Simulation summary

PBE predicts that Ni<sub>3</sub>Ga<sub>2</sub>Sb<sub>2</sub>(110) surface (space group C2/m) (d<sub>slab</sub> = 7.3 Å) has a vacuum work function of 4.41 eV.

PBE gives Ru<sub>2</sub>N(11-20) surface (space group R-3m) (d<sub>slab</sub> = 4.1 Å) a vacuum work function of 5.17 eV.

r2SCAN gives the (010) surface of Mg2Cu (space group Fddd) (6.7 Å film) a vacuum work function of 3.76 eV.

PBE predicts that Zr<sub>3</sub>TiN<sub>2</sub>(010) surface (space group Amm2) (d<sub>slab</sub> = 7.7 Å) has a vacuum work function of 3.35 eV.